DFT results

Within HSE06, the gallium–vacancy complex (Ga(Al)–V(O)) in sapphire (aluminum oxide) (charge +1, spin 1/2, about C1 symmetry, nucleus: O with 3 Al at 1.86 to 1.97 Å and 1 Ga at 1.90 Å, 1.9 Å from the atom with the most spin) (remark: this charge is never the stable one) is found to have a ¹⁷O A_iso of -20.2 MHz, an anisotropic part b of the ¹⁷O hyperfine interaction (A∥ = a_iso + 2b) of -5.98 MHz, a local spin population from Voronoi analysis of 0.035 electrons, a s contribution to the site's PAW-sphere spin magnetisation of 0.002 electrons and a net p-electron spin within the atom's projector augmented-wave sphere of 0.028 electrons.
Osmium substituting for zirconium in monoclinic zirconium dioxide (charge +2, spin 1, about C1 symmetry, nucleus: O with 1 Os at 2.09 Å, 3 Zr at 2.23 to 2.34 Å and 2 O at 2.38 to 2.39 Å, 2.09 Å from the atom with the most spin) was studied in HSE06, where its ¹⁷O A_iso equals 1.12 MHz, its anisotropic part b of the ¹⁷O hyperfine interaction (A∥ = a_iso + 2b) equals 3.60 MHz, its ¹⁷O CQ equals -6.50 MHz, its η equals 0.12, its local spin population from Voronoi analysis equals 0.002 electrons and its net p-electron spin within the atom's projector augmented-wave sphere equals -0.011 electrons.